Computed values

Compound	System	Functional	Remark	Result
wurtzite Al0.75Sc0.25N with La on 16.7% of the cation sites	stress-free, one quasi-random Al28Sc12La8N48 cell, uniform polarization reversal through the layered hexagonal structure	r2SCAN+rVV10	-	transition-state volume per cation 24.87 Å^3; c/a ratio at the saddle point 1.274; calculated energy gap (at the transition state) 1.65 eV
gadolinium-doped wurtzite AlN (8.33% of cation sites)	(0001) film at +3% biaxial strain, one quasi-random Al44Gd4N48 cell	r2SCAN+rVV10	-	unit-cell volume per cation site 22.72 Å^3; c-to-a ratio 1.509; u_avg (wurtzite internal parameter) 0.3937; σ_∥ (mean in-plane stress, tensile positive) 11.1 GPa
polar orthorhombic (Pca21) ZrO2	(101) film at -3% biaxial strain	r2SCAN+rVV10	-	unit-cell volume per cation site 32.78 Å^3; mean polar off-site displacement of the anion sublattice from fluorite 0.314 angstrom; σ_∥ (mean in-plane stress, tensile positive) -12.6 GPa
AlN:Ca,Si (12.5 and 12.5 cat%, respectively), layered hexagonal structure with the layers fixed flat	stress-free, one quasi-random Al36Ca6Si6N48 cell	r2SCAN+rVV10	-	unit-cell volume per cation site 20.63 Å^3; c-to-a ratio 1.259
tetragonal P42/nmc ZrO2 with Mg substituting 3.12% of the cation sites and charge-compensating vacancies on 1.56% of the O sites	clamped to the polar phase's (111) plane at 0% biaxial strain, in its own lowest orientation, one quasi-random Zr31MgO63 cell	r2SCAN+rVV10	-	unit-cell volume per cation site 33.54 Å^3; σ_∥ (mean in-plane stress, tensile positive) 0.6 GPa
wurtzite AlN with Y on 16.7% of the cation sites	(0001) film at -1% biaxial strain, one quasi-random Al40Y8N48 cell, lowest unconstrained path found for polarization reversal in 48 formula units	r2SCAN+rVV10	-	transition-state volume per cation 22.80 Å^3; c/a ratio at the saddle point 1.620; calculated energy gap (at the transition state) 3.63 eV
polar orthorhombic (Pca21) HfO2	(111) film at -1% biaxial strain, lowest unconstrained path found for polarization reversal in 32 formula units	r2SCAN+rVV10	-	transition-state volume per cation 33.01 Å^3; calculated energy gap (at the transition state) 5.06 eV
lutetium-doped wurtzite Al0.83Sc0.17N (4.17% of cation sites)	stress-free, one quasi-random Al38Sc8Lu2N48 cell	r2SCAN+rVV10	-	unit-cell volume per cation site 22.33 Å^3; c-to-a ratio 1.568; u_avg (wurtzite internal parameter) 0.3877
wurtzite Al0.67Sc0.33N with 4.17% Zn and 4.17% Hf on the cation sublattice	stress-free, one quasi-random Al28Sc16Hf2Zn2N48 cell	r2SCAN+rVV10	-	unit-cell volume per cation site 23.47 Å^3; c-to-a ratio 1.519; u_avg (wurtzite internal parameter) 0.3972
wurtzite AlN with 8.33% Ca and 8.33% Zr on the cation sublattice	(0001) film at -2% biaxial strain, one quasi-random Al40Ca4Zr4N48 cell	r2SCAN+rVV10	-	unit-cell volume per cation site 21.92 Å^3; c-to-a ratio 1.632; u_avg (wurtzite internal parameter) 0.3795; σ_∥ (mean in-plane stress, tensile positive) -7.9 GPa
indium-doped wurtzite AlN (33.3% of cation sites)	(0001) film at +1% biaxial strain, one quasi-random Al32In16N48 cell	r2SCAN+rVV10	-	unit-cell volume per cation site 24.10 Å^3; c-to-a ratio 1.586; u_avg (wurtzite internal parameter) 0.3828; σ_∥ (mean in-plane stress, tensile positive) 3.8 GPa
Hf,C-codoped wurtzite Al0.75Sc0.25N with 8.33% of the cation sites occupied by Hf and 8.33% of the anion sites by C	stress-free, one quasi-random Al32Sc12Hf4C4N44 cell, lowest unconstrained path found for polarization reversal in 48 formula units	r2SCAN+rVV10	-	transition-state volume per cation 23.23 Å^3; c/a ratio at the saddle point 1.450; calculated energy gap (at the transition state) 2.36 eV
polar orthorhombic (Pca21) Hf0.5Zr0.5O2 with Ca on 6.25% of the cation sites and Nb on 12.5% of the cation sites	stress-free, one quasi-random Hf13Zr13Nb4Ca2O64 cell, lowest unconstrained path found for polarization reversal in 32 formula units	r2SCAN+rVV10	-	transition-state volume per cation 33.59 Å^3; calculated energy gap (at the transition state) 3.53 eV
lanthanum-doped wurtzite AlN (8.33% of cation sites)	stress-free, one quasi-random Al44La4N48 cell	r2SCAN+rVV10	-	unit-cell volume per cation site 22.21 Å^3; c-to-a ratio 1.596; u_avg (wurtzite internal parameter) 0.3828
polar o-HfO2 with 6.25% of the cations replaced by Al, placed by filling adjacent cation planes normal to its b axis in turn, and 1.56% of the O sites vacant for compensation	stress-free, Hf30Al2O63 cell, uniform polarization reversal through the tetragonal structure	r2SCAN+rVV10	-	transition-state volume per cation 33.08 Å^3; calculated energy gap (at the transition state) 4.45 eV
monoclinic (P21/c) ZrO2 with Ge on 6.25% of the cation sites	clamped to the polar phase's (111) plane at -1% biaxial strain, in its own lowest orientation, one quasi-random Zr30Ge2O64 cell	r2SCAN+rVV10	the monoclinic phase is strongly distorted	unit-cell volume per cation site 34.95 Å^3; σ_∥ (mean in-plane stress, tensile positive) 1.0 GPa